DFT results

optB88-vdW on rev-vdW-DF2 geometries gives an ordered monolayer of the thiol C6HF5S (R-SH → RS* + ½ H2, R = pentafluorophenyl) on clean Ta(110) (4.35 molecules per nm², 2 per cell) (remark: not checked against measurements; noisy by about 0.05 eV) a work function of the bare surface of 5.00 eV.

BEEF-vdW on rev-vdW-DF2 geometries predicts that an ordered monolayer of the phosphonic acid C11H25O3P (R-PO(OH)2 → RPO3H* + ½ H2, R = undecyl) on clean Al(111) (4.84 molecules per nm², 1 per cell) (remark: not checked against measurements) has a work function of the bare surface of 4.32 eV.